Calculated properties

Q: What does DFT (r2SCAN) give for Ca$_3$Ni$_6$PdB$_2$ [No. 166]?
A: The electric field gradient V$_{zz}$ at Ni is -2.66 ×10²¹ V/m², the asymmetry parameter of the electric field gradient at Ni is 0.75, the absolute value of eQV_zz/h at the nickel nucleus is 10.4 MHz, the highest Ni NQR frequency is 5.68 MHz, the electric field gradient V$_{zz}$ at Pd is -14.8 ×10²¹ V/m² and the asymmetry parameter of the electric field gradient at Pd is 0.00.

Task: estimate the DFT (r2SCAN) result for Y$_8$GeSe$_3$S$_3$ [No. 166].
Answer: electric field gradient V$_{zz}$ at S -1.13 ×10²¹ V/m², asymmetry parameter of the electric field gradient at S 0.49, absolute value of eQV_zz/h at the sulfur nucleus 1.90 MHz and highest S NQR frequency 0.990 MHz